## SrRuBi2 (C2/m), neutral Bi vacancy (8-fold site), 32-atom cell
PBEsol results
mean outward relaxation of the nearest neighbours around the defect: -0.081 Å
maximum host-atom displacement: 0.675 Å

## BiSbS₃ (Cm), neutral S-site vacancy (V_S) (next to 2 Sb), periodic cell with 30 atoms
PBE+D3(BJ) results
mean outward relaxation of the nearest neighbours around the defect: -0.118 Å
maximum host-atom displacement: 0.145 Å

## Hf₃ZrO₈ (P-42m), neutral Zr-on-Hf antisite (Zr_Hf) (site 2 of 2), periodic cell with 24 atoms
PBEsol results
mean outward relaxation of the nearest neighbours around the defect: 0.008 Å
maximum host-atom displacement: 0.008 Å

## GaAl₂P₂As (P1), neutral Ga-on-Al antisite (Ga_Al) (site 2 of 4), periodic cell with 24 atoms
PBE results
mean outward relaxation of the nearest neighbours around the defect: 0.006 Å
maximum host-atom displacement: 0.009 Å

## TaN (P-6m2), neutral N-site vacancy (V_N), biaxially strained by -2.4% in the (0001) plane, cell of 36 atoms
PBEsol results
mean outward relaxation of the nearest neighbours around the defect: 0.005 Å
maximum host-atom displacement: 0.018 Å

## Mg₂CdO₃ (I4/mmm), neutral Cd-site vacancy (V_Cd), periodic cell with 30 atoms
PBEsol results
mean outward relaxation of the nearest neighbours around the defect: 0.073 Å
maximum host-atom displacement: 0.085 Å

## scheelite HfGeO₄, neutral Ge-on-Hf antisite (Ge_Hf), periodic cell with 24 atoms
PBEsol results
mean outward relaxation of the nearest neighbours around the defect: -0.040 Å
maximum host-atom displacement: 0.195 Å

## TaSi₂C₃ (P3m1), neutral Ta-site vacancy (V_Ta) (site 1 of 2), periodic cell with 48 atoms
r2SCAN results
mean outward relaxation of the nearest neighbours around the defect: 0.089 Å
maximum host-atom displacement: 0.219 Å

## PtPdSi₂ (P2₁/m), neutral Pd-site vacancy (V_Pd), periodic cell with 32 atoms
PBE results
mean outward relaxation of the nearest neighbours around the defect: -0.101 Å
maximum host-atom displacement: 0.259 Å

## SnSi₂O₆ (C2), neutral Sn-site vacancy (V_Sn), periodic cell with 36 atoms
PBEsol results
mean outward relaxation of the nearest neighbours around the defect: 0.047 Å
maximum host-atom displacement: 0.279 Å

## ZrTi₃O₈ (Cmmm), neutral O-site vacancy (V_O) (site 2 of 3), periodic cell with 24 atoms
PBEsol results
mean outward relaxation of the nearest neighbours around the defect: 0.378 Å
maximum host-atom displacement: 0.438 Å

## LuBi₂O₄Cl (P4/mmm), neutral Bi-on-Lu antisite (Bi_Lu), periodic cell with 32 atoms
PBE results
mean outward relaxation of the nearest neighbours around the defect: 0.108 Å
maximum host-atom displacement: 0.109 Å

## Ca₂AuAs (Immm), neutral Au-on-Ca antisite (Au_Ca), biaxially strained by -3% in the (110) plane (ordered-cell indices), supercell of 32 atoms
PBEsol results
mean outward relaxation of the nearest neighbours around the defect: -0.070 Å
maximum host-atom displacement: 0.177 Å

## BeMgO₂ (P3m1), neutral O-site vacancy (V_O) (next to 3 Be and 1 Mg), periodic cell with 36 atoms
PBE results
mean outward relaxation of the nearest neighbours around the defect: 0.133 Å
maximum host-atom displacement: 0.274 Å

## Sc2InN3 (I4/mmm), neutral Sc vacancy, 30-atom cell
PBE results
mean outward relaxation of the nearest neighbours around the defect: 0.177 Å
maximum host-atom displacement: 0.213 Å

## NaSnSb (P6₃mc), neutral Sn-site vacancy (V_Sn), periodic cell with 24 atoms
r2SCAN results
mean outward relaxation of the nearest neighbours around the defect: -0.289 Å
maximum host-atom displacement: 0.460 Å

## SnGePAs (Cm), neutral Sn-on-P antisite (Sn_P), periodic cell with 36 atoms
PBEsol results
mean outward relaxation of the nearest neighbours around the defect: 0.192 Å
maximum host-atom displacement: 0.455 Å

## Co₂Pd (Immm), neutral Co-on-Pd antisite (Co_Pd), periodic cell with 27 atoms
PBEsol results
mean outward relaxation of the nearest neighbours around the defect: -0.059 Å
maximum host-atom displacement: 0.091 Å

## SnSi₂Ge₃ (P3m1), neutral Ge-on-Sn antisite (Ge_Sn), periodic cell with 24 atoms
r2SCAN results
mean outward relaxation of the nearest neighbours around the defect: -0.118 Å
maximum host-atom displacement: 0.142 Å

## GeSi₃O₈ (Cmmm), neutral Si-site vacancy (V_Si) (site 1 of 2), periodic cell with 24 atoms
PBE results
mean outward relaxation of the nearest neighbours around the defect: 0.126 Å
maximum host-atom displacement: 0.173 Å

## cubic BaTiO3 (Pm-3m), neutral Ti vacancy, 35-atom cell
PBEsol results
mean outward relaxation of the nearest neighbours around the defect: 0.205 Å
maximum host-atom displacement: 0.208 Å

## ScSbSeTe2 (R3m), neutral Sb-on-Te antisite (next to 3 Sb), under -1% of biaxial strain in the (0001) plane (on the ordered crystal's own axes), 35-atom cell
PBEsol results
mean outward relaxation of the nearest neighbours around the defect: -0.159 Å
maximum host-atom displacement: 0.163 Å

## SiGe₅N₈ (Cc), neutral Ge-site vacancy (V_Ge) (site 3 of 5), periodic cell with 28 atoms
PBEsol results
mean outward relaxation of the nearest neighbours around the defect: 0.088 Å
maximum host-atom displacement: 0.287 Å

## ZrTi₃Si₄ (Cmc2₁), neutral Si-site vacancy (V_Si) (site 2 of 3), periodic cell with 32 atoms
r2SCAN results
mean outward relaxation of the nearest neighbours around the defect: 0.007 Å
maximum host-atom displacement: 0.080 Å